Computed values

Ta3AlC2 MAX phase, +3% uniaxial strain along [0001] | LDA | electronic DOS in a window of about ±0.4 eV centered on the Fermi energy: 0.179 states/eV per atom | energy relative to the unstrained structure: 11.60 meV atom⁻¹ | uniaxial normal stress (compression negative): 9.792 GPa
β-NiZn (Pm-3m) | PBE | electronic DOS in a window of about ±0.4 eV centered on the Fermi energy: 0.496 states/eV per atom
V6As5P (P-62m) | PBEsol | electronic DOS in a window of about ±0.4 eV centered on the Fermi energy: 0.704 states/eV per atom
Pt4Ni2CuAgAl8 (Imm2), +3% biaxial strain in the (001) plane | PBEsol | electronic DOS in a window of about ±0.4 eV centered on the Fermi energy: 0.302 states/eV per atom
Ca2Mn2N (P4/mmm), +1% biaxial strain in the (001) plane, other dimensions held | PBE | electronic DOS in a window of about ±0.4 eV centered on the Fermi energy: 0.817 states/eV per atom | energy relative to the unstrained structure: 1.437 meV atom⁻¹ | direction-averaged in-plane stress σip (positive for tension): 1.085 GPa
Ti2CN (Cm) | PBE | electronic DOS in a window of about ±0.4 eV centered on the Fermi energy: 0.307 states/eV per atom
Sc5PtSb3 (P6_3/mcm), on the lattice of Sc5NiSb3 | LDA | electronic DOS in a window of about ±0.4 eV centered on the Fermi energy: 0.927 states/eV per atom
CuRh2O4 (Fd-3m), -1.5% uniaxial strain along [110] | AM05 (remark: doubtful) | electronic DOS in a window of about ±0.4 eV centered on the Fermi energy: 0.653 states/eV per atom | spin polarization P close to the Fermi level: -16.59 %